DFT results

formula; space group; case; method; remark; result
amorphous indium zinc oxide with an atomic In:Zn ratio of 5:1; -; "In atom (bonded to 6 O; to 7 O without the defect; 3.69 Å from the defect) at an O vacancy holding one H (charge +1; as H on metal; the missing O was bonded to 1 In and 2 Zn; nearest metals Zn at 1.8 Å, Zn at 1.9 Å, In at 2.0 Å, In at 3.2 Å and In at 3.7 Å)"; HSE06 on r2SCAN geometries; "such values missed their lab check, which had only other elements; a learned potential made the glass; the sign means little, as η is near 1"; ¹¹⁵In nuclear quadrupole coupling constant (C_Q) -257 MHz
clean Y2O3(111) surface of the bixbyite phase; -; ligand transfer O* + Hhfac → O-H* + hfac*, which hands hfac to a top Y atom (originally bonded to 5 O), 1.94 nm² cell; r2SCAN+rVV10; -; zero-point energy correction to the reaction energy, from separated reactants to product -0.03 eV
ZnO (zinc oxide); -; silver–vacancy complex (Ag_Zn–V_Zn), charge 0, spin 1/2, about Cs symmetry, nucleus: O with 3 Zn at 2.01 Å, with the most spin; DD-PBE0 on HSE06 geometries; -; "isotropic hyperfine interaction with the oxygen-17 nucleus -53.1 MHz; ¹⁷O anisotropic HFCC A_aniso (A∥ = A_iso + 2A_aniso) -127 MHz; e²qQ/h for ¹⁷O -13.3 MHz; atomic spin population (Voronoi partitioning) 0.863 electrons"
the reaction Si3H8* → SiH3SiH2* + SiH3* on Si-terminated MnP-type RhSi(011) (axes b < a < c) precovered with 10.1 F per nm²; -; 1.58 nm² cell; harmonic transition-state theory on rev-vdW-DF2; "this method missed its lab check on clean surfaces' barriers; the surface itself rearranges; the layer rearranges into a lower form than its reference; the layer has a lower arrangement that the search missed; counts from the reactant's rearranged layer; the top may be too high, as its layer is in a higher form than the reactant's; may include a further rebuilding of the surface; only an estimate, as no saddle converged"; "decadic logarithm of the forward rate coefficient in s⁻¹ at 200 °C -0.5; decadic logarithm of the forward rate coefficient in s⁻¹ at 300 °C 2.0; decadic logarithm of the forward rate coefficient in s⁻¹ at 400 °C 3.7"
α-cristobalite SiO2(101) with 4.9 single silanols per nm²; -; band of the Si-O stretch of OH bonded to Si (2 modes per cell) at the reacting site before the step O-Ru(C5H5)* + H2O + H2O → O-Ru(OH)* + CpH + H2O (earlier: RuCp2 binds at O-H and loses Cp as CpH), 1.6 nm² cell; DFT-PBEsol; -; average length of the stretching bonds 1.640 Å
Al3Zr (zirconium trialuminide); I4/mmm; D023 structure; PBEsol on rescaled r2SCAN geometries; not checked against measurements; ballistic conductance per cross-sectional area of the bulk crystal for [100] transport at 300 K 0.442 ×10¹⁵ S/m²
CH3C(CH2)C(CH3)CH3 adsorbed on Al/Ru-terminated RuAl(110); -; -; r2SCAN+rVV10//rev-vdW-DF2; "the same calculation in rev-vdW-DF2 missed its lab check; the slab's lower magnetic state isn't used"; formation energy referenced to gas-phase CH4 and H2 3.76 eV
adsorbate-free Ge(100) with buckled Ge-Ge dimers in a p(2×2) arrangement; -; O atom (bonded to H and C) of intact adsorbed EtCOOH, coverage 0.78 per nm²; HSE06 ΔSCF on r2SCAN+rVV10 geometries; "not checked against measurements; less sure, as electrons probably drifted into a level that the hole pulls down"; core-level O 1s binding-energy shift (relative to O bonded to H and C in gaseous EtCOOH) -1.24 eV
gas-phase conversion of Al(CH3)2Cl to Al(CH3S)(CH3)2 via protonolysis by CH3SH with release of HCl; -; -; collision-limit rate theory on ωB97M-V//ωB97X-D3(BJ); "this method missed its lab check on rates; no saddle was found, and the real rate may be far lower"; "log₁₀ of an upper limit to the reaction efficiency per collision at 100 °C in the high-pressure limit -9.7; log₁₀ of an upper limit to the reaction efficiency per collision at 200 °C in the high-pressure limit -7.9; log₁₀ of an upper limit to the reaction efficiency per collision at 300 °C in the high-pressure limit -6.7; log₁₀ of an upper limit to the reaction efficiency per collision at 400 °C in the high-pressure limit -5.9"
HfO2; Pca21; C on O's site next to Si on Hf's site, charge +4, at a 4-fold site of O, C1 symmetry, local vibrational mode: the highest of 5, mainly a stretch of O-C; HSE06 at r2SCAN's lattice; its lab check passed, but had no case like this; ν_harm 1498 cm-1
(111) facet of MgO, hydroxylated to 13.1 bridging OH per nm²; -; "O atom (bonded to Mo; accepting an H bond from O; one of 2 alike) of intact adsorbed MoO2Cl2, coverage 1.09 per nm²"; HSE06 ΔSCF on r2SCAN+rVV10 geometries; "not checked against measurements; a bond of the surface opens; less sure, as electrons probably drifted into a level that the hole pulls down"; O 1s binding energy shift relative to O bonded to Mo in gas-phase MoO2Cl2 -4.09 eV
Co (cobalt); Fm-3m; Ar at a vacancy trap site, ferromagnetic, Ar next to 12 Co; RPBE; -; "minimum Ar-Co distance 2.67 Å; Ar offset from the closest perfect-lattice Co position (a vacancy) 0.00 Å"
α-PbO2-phase TiO2 with 1 In on the Ti sublattice and 1 Cl on the O sublattice per 16-f.u. supercell; -; lowest arrangement found, stress-free; DFT (LDA); "the same calculation in r2SCAN+rVV10 missed its lab check; the rutile cell can't hold a distortion that may lower it; these methods wrongly put other TiO2 phases below rutile; the α-PbO2-type cell's phonons weren't tested"; energy difference ΔE relative to the rutile structure -11.7 meV per formula unit
a-Ga-Zn-O (Ga:Zn = 1:1) containing an F_i defect; -; mean over 5 sites with 1 Ga + 1 Zn around the defect's anion, Fermi level at the conduction band minimum, against ½F2; DFT-HSE06; "a learned potential made the glass; not checked against measurements"; E_form, charge state -1 -3.68 eV
single Ge vacancy in the near-interface region of HfO2 on (001)-oriented Ge; -; 1.8 Å into the Ge from interface 1, the upper (001) face of Ge against HfO2, at a site bonded to 4 Ge; DFT-HSE06; "one site in one model; one charge is only metastable; the defect moves or rebonds away from this site; includes a wider rearrangement of the stack; this method missed its lab check; includes rebonding"; "ε_vert(+4→+3) − EV(Ge) 0.89 eV; relaxation energy after the vertical transition from charge +4 to +3 0.92 eV; configuration coordinate displacement ΔQ for the +4/+3 transition 11.6 amu^½ Å"
(Y + Sb)-doped rutile TiO2 (16-f.u. cell, Ti sites substituted with 1 Y and 1 Sb); -; lowest arrangement found, stress-free, space group Cm, the ideal rutile cell's axes a ≤ b, single domain at 0 K and fixed strain; DFT (LDA); "the same calculation in r2SCAN+rVV10 missed its lab check; the rutile cell can't hold a distortion that may lower it; functionals disagree on how polar it is; the cell is polar, so this may be a frozen ferroelectric's response; undoped rutile TiO2 comes out much too soft"; "b-axis relative permittivity between −1 and +1 MV/cm 169; b-axis induced polarization at E = 1 MV/cm (stiffer bias polarity) 14.86 μC/cm²; Wst (1 MV/cm, E ∥ b, stiffer sense) 5.76 J/cm³; induced polarization ΔP at E = 1 MV/cm in the more polarizable sense of b 14.98 μC/cm²; energy-storage density W at E = 1 MV/cm (E ∥ b, softer polarity) 5.93 J/cm³"
m-zirconia; -; oxygen interstitial, net spin 1 μB at charge -1 and 0 μB at charge -2; DD-r2SCAN; "one charge is never the lowest (negative U); the host also self-traps holes; from an extrapolated curve; such barriers missed their lab check, and real ones can be far lower"; classical hole capture barrier at charge -2 from the configuration coordinate diagram 0.16 eV
N_O + H near the interface of amorphous Al2O3 on amorphous InGa3Zn2O8; -; 6.3 Å into the amorphous InGa3Zn2O8 from interface 1; DFT-HSE06; "one site in one model; not checked against measurements"; "hydrogen binding energy (positive when bound, relative to the free atom) for a charge-conserving reaction at q = +1 3.54 eV; hydrogen binding energy (positive when bound, relative to the free atom) for a charge-conserving reaction at q = 0 4.37 eV; energy gain on capture of a free H atom (positive if bound), Fermi level at the a-InGa3Zn2O8 conduction band minimum 3.50 eV"
GaAs(110) passivated with OH on Ga and H on As, one on each top-layer atom; -; "reaction O-H* + Si2Cl6 → O-Si(SiCl3)Cl2* + HCl (first ligand exchange; SiCl3 = trichlorosilyl), 1.35 nm² cell"; transition-state theory on ωB97M-V//r2SCAN+rVV10; "r2SCAN+rVV10 missed its lab check on barriers; a lower path may exist"; log10 k_ads→TS (k in s⁻¹) at 400 °C 12.2
AlN(10-10) (clean surface); -; "Co atom (in C12H10Co2O6; bonded to 5 C, and to Al of the surface) of reacted dicobalt hexacarbonyl tert-butylacetylene (rearranged), coverage 0.59 per nm²"; PBEsol ΔSCF on r2SCAN+rVV10 geometries; "its lab check passed, but had no case like this; its calibration, in a metal, may not carry over; other products may be lower; less sure, as electrons probably drifted into a level that the hole pulls down; less sure for a transition metal in a compound"; Co 2p3/2 core ionization energy (relative to the vacuum level of the surface with no adsorbate, calibrated using one experimental peak) 785.74 eV
Mo3Si (trimolybdenum silicide); Pm-3n; rhenium substituting for silicon, rich limits set by the pure elements or spontaneous vacancies, ignoring other compounds; PBEsol on r2SCAN geometries; not checked against measurements; "heat of solution of bulk rhenium at the Mo-rich limit 0.70 eV; heat of solution of bulk rhenium at the Si-rich limit 2.18 eV"
co-substituted layered hexagonal Al0.75Sc0.25N (no buckling allowed) with Si at a cation fraction of 4.17% and C at an anion fraction of 4.17%; -; stress-free, one quasi-random Al34Sc12Si2C2N46 cell; DFT (LDA); not checked against measurements; "a-axis lattice constant 3.370 Å; c lattice parameter 4.216 Å"
near-interface O vacancy in GeO2/Ge(111); -; 4.7 Å into the amorphous GeO2 from interface 1, at a site bonded to 2 Ge; HISS; "one site in one model; one charge is only metastable; the same calculation in HSE06 missed its lab check"; "(+2/+1) charge transition level above the Ge VBM -0.14 eV; (+2/0) charge transition level above the Ge VBM -0.85 eV; (+1/0) charge transition level above the Ge VBM -1.57 eV"
rock salt Zn0.67Mg0.33O with S on 4.17% of the anion sites; -; stress-free, one quasi-random Zn32Mg16O46S2 cell; r2SCAN+rVV10; -; "average QTAIM atomic charge of Zn 1.30 e; average QTAIM atomic charge of Mg 1.75 e; average QTAIM atomic charge of O -1.47 e; average QTAIM atomic charge of S -1.04 e"
gas-phase protolysis Ti(N(CH3)2)4 + (CH3)2NNH2 → Ti(CH3N(CH3)NH)(N(CH3)2)3 + HN(CH3)2; -; -; ωB97X-D3(BJ); -; "reaction entropy change ΔS at 298 K and a pressure of 1 bar -13.0 J/(mol K); ΣZPE(products) − ΣZPE(reactants) 1.2 kJ mol⁻¹"
substitutionally H-doped MgZnO2 (Pmc21, 3.12% of O sites, 1.3×10²¹ cm⁻³); -; ordered alloy, periodic array of neutral dopants, site beside 2 Mg and 2 Zn, at the undoped r2SCAN lattice, site symmetry m, no spin-orbit coupling; HSE06 on r2SCAN geometries; "not checked against measurements; another form is close in energy, and other methods may prefer it; the Fermi level is uncertain"; EF − E_CBM 0.822 eV
SiO2/4H-SiC(11-20) interface with one nearby Si atom replaced by C; -; 3.8 Å into the 4H-SiC from interface 1, at a site bonded to 4 C; DFT-r2SCAN; "one site in one model; shallow levels aren't counted"; stable charge state across the 4H-SiC band gap 0.00 e
fourth transition state in the aqueous cleavage of the Si-N bond of SiF3-NHSiH3 (a cluster model of silicon nitride) by water; -; "2 further explicit waters, in pure water, associative path; at this point: H transfer"; B3LYP-D4/C-PCM; -; "Si–N distance to the leaving group 1.786 Å; absolute value of the imaginary frequency 449 cm-1"
ordered Hf0.5Zr0.5O2; Pc; aluminum–tungsten complex (Al_Hf–W_Hf), polar orthorhombic phase, Hf and Zr in alternate (001) planes, charge +1; DFT-r2SCAN; such values missed their lab check; "defect-induced change in the 1s binding energy of one oxygen atom 1.0 Å from the center of the defect (initial-state model, relative to the perfect crystal) 0.19 eV; defect-induced change in the 1s binding energy of one oxygen atom 1.6 Å from the center of the defect (initial-state model, relative to the perfect crystal) 0.76 eV; O 1s binding energy shift from the defect-free crystal in the initial-state approximation, for one atom 2.4 Å from the defect centre (lower value of 2 site types at this distance) -0.23 eV; initial-state chemical shift of the oxygen 1s binding energy, referenced to the perfect lattice, for the atom with the higher value of 2 distinct kinds lying 2.4 Å from the centre of the defect 0.54 eV; defect-induced change in the 1s binding energy of one oxygen atom 2.7 Å from the center of the defect (initial-state model, relative to the perfect crystal) -0.06 eV; defect-induced change in the 1s binding energy of one oxygen atom 2.8 Å from the center of the defect (initial-state model, relative to the perfect crystal) -0.03 eV"
aqueous cleavage of the Si-O bond of SiF-O at a corner of the cube Si8O12, whose other corners bear H (a cluster model of SiO2) by acid hydrolysis with H3O⁺; -; 3 further explicit waters, etchant at 1 mol/L, associative path; ωB97M-V/C-PCM//B3LYP-D4; "this method missed its lab check; probably too high, as the hydronium must stay beside the bond"; "Gibbs free energy of the reactant complex relative to the separated reactants at 25 °C 47.5 kJ mol⁻¹; Gibbs free energy change at 25 °C from the separated reactants to transition state 1 (Si-O bond-forming step) 110.2 kJ mol⁻¹; Gibbs free energy of the intermediate (adduct) relative to the separated reactants at 25 °C 108.5 kJ mol⁻¹; free energy at 25 °C of the transition state TS2 for Si–O cleavage with 2-fold H transfer relative to the reactants at infinite separation 109.3 kJ mol⁻¹; ΔG(separated reactants → product complex) at 25 °C 55.9 kJ mol⁻¹"
reaction Ni(tmeda)Cl2* → Ni(CH3N(CH2)CH2CH2N(CH3)CH3)Cl2* + H* on Ni/Si-terminated NiSi(111) precovered with 2.6 N(CH3)2 per nm²; -; 1.54 nm² cell, tmeda: tetramethylethylenediamine; harmonic transition-state theory on rev-vdW-DF2; "this method missed its lab check on clean surfaces' barriers; the barrier may be too low, as DFT didn't follow the whole path; may be too fast, as any rise to the separated fragments isn't counted"; log10 of the unblocked reaction probability per gas-surface encounter at 300 °C (no blocking by the layer) -6.1
BiSbTe3; P2/m; iron substituting for bismuth, an ordered alloy, with the pure elements as reservoirs; rev-vdW-DF2 with HSE06 band edges; "an unsure finite-size correction; not checked against measurements"; "formation energy (EF = Eg/2) 1.33 eV; most stable charge state with the Fermi level at midgap -1 e"